Calculations on the second intermediate in the aqueous oxidation of the Si-Si bond of SiH2(OH)-Si(SiH3)2GeH3 (a cluster model of SiGe) by H2O2 (3 further explicit waters, etchant at 1 mol/L, multistep oxidation; at this point: adduct) with ωB97M-V/SMD//B3LYP-D4 yield a WBI(Si–Si_leaving) of 0.94, an IAO net charge q(Si) of the central atom of 0.85 e and an IAO charge on the leaving Si of -0.18 e.
Calculations on the second transition state in the aqueous oxidation of the Si-Si bond of SiF3-Si(SiH3)3 (a cluster model of silicon) by H2O2 (3 further explicit waters, etchant at 1 mol/L, multistep oxidation; at this point: Si-O forms, Si-Si breaks, O-O breaks and H transfer) with ωB97M-V/SMD//B3LYP-D4 yield a WBI(Si–Si_leaving) of 0.64, an IAO net charge q(Si) of the central atom of 1.78 e and an IAO charge on the leaving Si of -0.23 e.
Calculations on the second intermediate in the aqueous oxidation of the Si-Si bond of SiH2F-SiH3 (a cluster model of silicon) by HO2⁻ (3 further explicit waters, etchant at 1 mol/L, multistep oxidation; at this point: adduct) with ωB97M-V/SMD//B3LYP-D4 yield a WBI(Si–Si_leaving) of 0.94, an IAO net charge q(Si) of the central atom of 0.94 e, an IAO charge on the leaving Si of 0.30 e and a Wiberg bond index of the newly formed Si–O bond of 0.47.
With ωB97M-V/SMD//B3LYP-D4, we obtain for the second transition state in the aqueous cleavage of the Si-Si bond of Si(OH)-Si under the dimer of a nine-atom cage cut from Si(100) and capped with H (a cluster model of silicon) by F⁻ (3 further explicit waters, etchant at 1 mol/L, associative path; at this point: Si-Si breaks) a WBI(Si–Si_leaving) of 0.15, an IAO net charge q(Si) of the central atom of 1.10 e and an IAO charge on the leaving Si of -0.31 e.
Calculations on aqueous Si(OH)3-SiH2OH (before any attack on the bond shown by the dash) with ωB97M-V/SMD//B3LYP-D4 yield a WBI(Si–Si_leaving) of 0.88, an IAO net charge q(Si) of the central atom of 1.54 e, an IAO charge on the leaving Si of 0.78 e, an energy of the highest occupied molecular orbital of -10.023 eV and a lowest unoccupied MO energy (orbital may be spatially diffuse) of 0.666 eV.
With ωB97M-V/SMD//B3LYP-D4, we obtain for the intermediate in the aqueous cleavage of the Si-Si bond of Si(OSiH3)(SiH3)2-SiH3 (a cluster model of silicon under its native oxide) by HF2⁻ (3 further explicit waters, etchant at 1 mol/L, direct path with no adduct; at this point: with the bond broken and a new group on the center) a WBI(Si–Si_leaving) of 0.03, an IAO net charge q(Si) of the central atom of 1.08 e, an IAO charge on the leaving Si of -0.24 e and a Wiberg bond index of the newly formed Si–F bond of 0.58.
With ωB97M-V/SMD//B3LYP-D4, we obtain for the first transition state in the aqueous cleavage of the Si-Si bond of SiF2-Si on an edge of a ten-atom cage cut from silicon and capped with H, as on a (100) face (a cluster model of silicon) by HF (3 further explicit waters, etchant at 1 mol/L, associative path; at this point: Si-F forms and H transfer) a WBI(Si–Si_leaving) of 0.93, an IAO net charge q(Si) of the central atom of 1.19 e, an IAO charge on the leaving Si of -0.01 e and a Wiberg bond index of the forming Si–F bond of 0.15.
With ωB97M-V/SMD//B3LYP-D4, we obtain for the intermediate in the aqueous oxidation of the Si-Si bond of Si(OH)2F-SiH3 (a cluster model of silicon) by peracetic acid (3 further explicit waters, etchant at 1 mol/L, multistep oxidation; at this point: adduct) a WBI(Si–Si_leaving) of 0.84, an IAO net charge q(Si) of the central atom of 1.56 e and an IAO charge on the leaving Si of 0.29 e.
With ωB97M-V/SMD//B3LYP-D4, we obtain for the first transition state in the aqueous oxidation of the Si-Si bond of Si(OH)-Si under the dimer of a nine-atom cage cut from Si(100) and capped with H (a cluster model of silicon) by H2O2 (3 further explicit waters, etchant at 1 mol/L, multistep oxidation; at this point: Si-O forms and H transfer) a WBI(Si–Si_leaving) of 0.82, an IAO net charge q(Si) of the central atom of 0.68 e, an IAO charge on the leaving Si of 0.07 e and a Wiberg bond index of the forming Si–O bond of 0.32.
Calculations on the first intermediate in the aqueous cleavage of the Si-Si bond of Si(SiH3)(SnH3)(OH)-SiH3 (a cluster model of SiGeSn) by F⁻ (3 further explicit waters, etchant at 1 mol/L, associative path; at this point: adduct) with ωB97M-V/SMD//B3LYP-D4 yield a WBI(Si–Si_leaving) of 0.94, an IAO net charge q(Si) of the central atom of 0.85 e, an IAO charge on the leaving Si of 0.32 e and a Wiberg bond index of the newly formed Si–F bond of 0.39.
With ωB97M-V/SMD//B3LYP-D4, we obtain for the intermediate in the aqueous oxidation of the Si-Si bond of Si(AsH2)(SiH3)(OH)-SiH3 (a cluster model of silicon with arsenic) by H2O2 (3 further explicit waters, etchant at 1 mol/L, multistep oxidation; at this point: adduct) a WBI(Si–Si_leaving) of 0.91, an IAO net charge q(Si) of the central atom of 0.83 e and an IAO charge on the leaving Si of 0.32 e.
With ωB97M-V/SMD//B3LYP-D4, we obtain for the first transition state in the aqueous oxidation of the Si-Si bond of Si(SiH3)2(OH)-SiH3 (a cluster model of silicon) by H2O2 with HCl (3 further explicit waters, etchant at 1 mol/L, its parts already together, multistep oxidation; at this point: Si-O forms and H transfer) a WBI(Si–Si_leaving) of 0.93, an IAO net charge q(Si) of the central atom of 0.64 e, an IAO charge on the leaving Si of 0.33 e and a Wiberg bond index of the forming Si–O bond of 0.27.
Calculations on the transition state in the aqueous oxidation of the Si-Si bond of SiH(GeH3)2-SiH3 (a cluster model of SiGe) by peracetic acid (3 further explicit waters, etchant at 1 mol/L, one-step oxidation; at this point: 2 Si-O bonds form, Si-Si breaks, O-O breaks and 2 H transfers) with ωB97M-V/SMD//B3LYP-D4 yield a WBI(Si–Si_leaving) of 0.76, an IAO net charge q(Si) of the central atom of 0.07 e, an IAO charge on the leaving Si of 0.64 e and a Wiberg bond index of the forming Si–O bond of 0.14.
Calculations on the second transition state in the aqueous oxidation of the Si-Si bond of Si(OH)-Si at a corner of a ten-atom cage cut from silicon and capped with H, as on a (111) face (a cluster model of silicon) by peracetic acid (3 further explicit waters, etchant at 1 mol/L, multistep oxidation; at this point: Si-O forms, Si-Si breaks and O-O breaks) with ωB97M-V/SMD//B3LYP-D4 yield a WBI(Si–Si_leaving) of 0.77, an IAO net charge q(Si) of the central atom of 0.80 e and an IAO charge on the leaving Si of 0.17 e.
Calculations on the first intermediate in the aqueous cleavage of the Si-Si bond of Si(OH)3-SiH3 (a cluster model of silicon) by OH⁻ with N(CH3)4⁺ (3 further explicit waters, etchant at 1 mol/L, its parts already together, associative path; at this point: adduct) with ωB97M-V/SMD//B3LYP-D4 yield a WBI(Si–Si_leaving) of 0.84, an IAO net charge q(Si) of the central atom of 1.53 e and an IAO charge on the leaving Si of 0.22 e.
Calculations on the first intermediate in the aqueous cleavage of the Si-Si bond of SiH2(OH)-SiH2PH2 (a cluster model of phosphorus-doped silicon) by F⁻ (3 further explicit waters, etchant at 1 mol/L, associative path; at this point: adduct) with ωB97M-V/SMD//B3LYP-D4 yield a WBI(Si–Si_leaving) of 0.91, an IAO net charge q(Si) of the central atom of 0.91 e, an IAO charge on the leaving Si of 0.29 e and a Wiberg bond index of the newly formed Si–F bond of 0.34.
Calculations on the first transition state in the aqueous oxidation of the Si-Si bond of SiH(SiH3)F-SiH3 (a cluster model of silicon) by peracetic acid (3 further explicit waters, etchant at 1 mol/L, multistep oxidation; at this point: Si-O forms and 2 H transfers) with ωB97M-V/SMD//B3LYP-D4 yield a WBI(Si–Si_leaving) of 0.95, an IAO net charge q(Si) of the central atom of 0.76 e, an IAO charge on the leaving Si of 0.34 e and a Wiberg bond index of the forming Si–O bond of 0.36.
With ωB97M-V/SMD//B3LYP-D4, we obtain for the second transition state in the aqueous cleavage of the Si-Si bond of Si(SiH3)2(OH)-SiH3 (a cluster model of silicon) by H2F3⁻ (3 further explicit waters, etchant at 1 mol/L, associative path; at this point: Si-Si breaks and H transfer) a WBI(Si–Si_leaving) of 0.08, an IAO net charge q(Si) of the central atom of 1.10 e and an IAO charge on the leaving Si of -0.29 e.
With ωB97M-V/SMD//B3LYP-D4, we obtain for the first intermediate in the aqueous cleavage of the Si-Si bond of SiF2-Si on an edge of a ten-atom cage cut from silicon and capped with H, as on a (100) face (a cluster model of silicon) by water (3 further explicit waters, in pure water, associative path; at this point: adduct) a WBI(Si–Si_leaving) of 0.89, an IAO net charge q(Si) of the central atom of 1.22 e, an IAO charge on the leaving Si of -0.04 e and a Wiberg bond index of the newly formed Si–O bond of 0.67.
With ωB97M-V/SMD//B3LYP-D4, we obtain for the first transition state in the aqueous cleavage of the Si-Si bond of Si(OH)3-SiH3 (a cluster model of silicon) by F⁻ (1 further explicit water, etchant at 1 mol/L, associative path; at this point: Si-F forms) a WBI(Si–Si_leaving) of 0.89, an IAO net charge q(Si) of the central atom of 1.54 e, an IAO charge on the leaving Si of 0.30 e and a Wiberg bond index of the forming Si–F bond of 0.19.
With ωB97M-V/SMD//B3LYP-D4, we obtain for the intermediate in the aqueous oxidation of the Si-Si bond of SiH2-Si on an edge of a ten-atom cage cut from silicon and capped with H, as on a (100) face (a cluster model of silicon) by HO2⁻ (3 further explicit waters, etchant at 1 mol/L, multistep oxidation; at this point: adduct) a WBI(Si–Si_leaving) of 0.91, an IAO net charge q(Si) of the central atom of 0.57 e, an IAO charge on the leaving Si of -0.01 e and a Wiberg bond index of the newly formed Si–O bond of 0.41.
With ωB97M-V/SMD//B3LYP-D4, we obtain for the first intermediate in the aqueous cleavage of the Si-Si bond of SiH(OH)-Si on an edge of a ten-atom cage cut from silicon and capped with H, as on a (100) face (a cluster model of silicon) by F⁻ (3 further explicit waters, etchant at 1 mol/L, associative path; at this point: adduct) a WBI(Si–Si_leaving) of 0.75, an IAO net charge q(Si) of the central atom of 0.97 e, an IAO charge on the leaving Si of -0.11 e and a Wiberg bond index of the newly formed Si–F bond of 0.37.
With ωB97M-V/SMD//B3LYP-D4, we obtain for the second intermediate in the aqueous cleavage of the Si-Si bond of SiH(SiH3)2-SiH3 (a cluster model of silicon) by OH⁻ (3 further explicit waters, etchant at 1 mol/L, associative path; at this point: with the bond broken and a new group on the center) a WBI(Si–Si_leaving) of 0.03, an IAO net charge q(Si) of the central atom of 0.65 e, an IAO charge on the leaving Si of -0.22 e and a Wiberg bond index of the newly formed Si–O bond of 0.74.
With ωB97M-V/SMD//B3LYP-D4, we obtain for the second transition state in the aqueous cleavage of the Si-Si bond of Si(OH)3-SiH3 (a cluster model of silicon) by water (helped by H3PO4) (3 further explicit waters, etchant at 1 mol/L, associative path; at this point: Si-Si breaks and 3 H transfers) a WBI(Si–Si_leaving) of 0.25, an IAO net charge q(Si) of the central atom of 1.86 e and an IAO charge on the leaving Si of -0.25 e.
With ωB97M-V/SMD//B3LYP-D4, we obtain for the first intermediate in the aqueous cleavage of the Si-Si bond of Si(SiH3)2(OH)-SiH3 (a cluster model of silicon) by OH⁻ with N(CH3)4⁺ (3 further explicit waters, etchant at 1 mol/L, its parts already together, associative path; at this point: adduct) a WBI(Si–Si_leaving) of 0.73, an IAO net charge q(Si) of the central atom of 0.78 e and an IAO charge on the leaving Si of 0.14 e.
With ωB97M-V/SMD//B3LYP-D4, we obtain for the first transition state in the aqueous cleavage of the Si-Si bond of SiH(SiH3)(OH)-SiH3 (a cluster model of silicon) by water (3 further explicit waters, in pure water, associative path; at this point: Si-O forms and 2 H transfers) a WBI(Si–Si_leaving) of 0.93, an IAO net charge q(Si) of the central atom of 0.81 e, an IAO charge on the leaving Si of 0.31 e and a Wiberg bond index of the forming Si–O bond of 0.43.
Calculations on the first intermediate in the aqueous cleavage of the Si-Si bond of Si(OH)3-SiH3 (a cluster model of silicon) by water (1 further explicit water, in pure water, associative path; at this point: adduct) with ωB97M-V/SMD//B3LYP-D4 yield a WBI(Si–Si_leaving) of 0.83, an IAO net charge q(Si) of the central atom of 1.56 e and an IAO charge on the leaving Si of 0.19 e.
Calculations on the first intermediate in the aqueous oxidation of the Si-Si bond of SiF3-SiH3 (a cluster model of silicon) by HO2⁻ (3 further explicit waters, etchant at 1 mol/L, multistep oxidation; at this point: adduct) with ωB97M-V/SMD//B3LYP-D4 yield a WBI(Si–Si_leaving) of 0.90, an IAO net charge q(Si) of the central atom of 1.65 e, an IAO charge on the leaving Si of 0.30 e and a Wiberg bond index of the newly formed Si–O bond of 0.44.
Calculations on the first transition state in the aqueous cleavage of the Si-Si bond of SiH2(OH)-Si(OH)3 (a cluster model of silicon) by water (3 further explicit waters, in pure water, associative path; at this point: Si-O forms and H transfer) with ωB97M-V/SMD//B3LYP-D4 yield a WBI(Si–Si_leaving) of 0.86, an IAO net charge q(Si) of the central atom of 0.81 e, an IAO charge on the leaving Si of 1.45 e and a Wiberg bond index of the forming Si–O bond of 0.52.
Calculations on the second intermediate in the aqueous cleavage of the Si-Si bond of SiH3-SiH3 (a cluster model of silicon) by F⁻ (3 further explicit waters, etchant at 1 mol/L, associative path; at this point: with the bond broken and a new group on the center) with ωB97M-V/SMD//B3LYP-D4 yield a WBI(Si–Si_leaving) of 0.05, an IAO net charge q(Si) of the central atom of 1.05 e, an IAO charge on the leaving Si of -0.26 e and a Wiberg bond index of the newly formed Si–F bond of 0.57.
Calculations on the first transition state in the aqueous cleavage of the Si-Si bond of Si(OH)3-SiH3 (a cluster model of silicon) by HF (6 further explicit waters, etchant at 1 mol/L, associative path; at this point: Si-F forms) with ωB97M-V/SMD//B3LYP-D4 yield a WBI(Si–Si_leaving) of 0.90, an IAO net charge q(Si) of the central atom of 1.52 e, an IAO charge on the leaving Si of 0.31 e and a Wiberg bond index of the forming Si–F bond of 0.23.
With ωB97M-V/SMD//B3LYP-D4, we obtain for the first transition state in the aqueous cleavage of the Si-Si bond of SiHF-Si on an edge of a ten-atom cage cut from silicon and capped with H, as on a (100) face (a cluster model of silicon) by water (3 further explicit waters, in pure water, associative path; at this point: Si-O forms and 2 H transfers) a WBI(Si–Si_leaving) of 0.94, an IAO net charge q(Si) of the central atom of 0.79 e, an IAO charge on the leaving Si of 0.01 e and a Wiberg bond index of the forming Si–O bond of 0.51.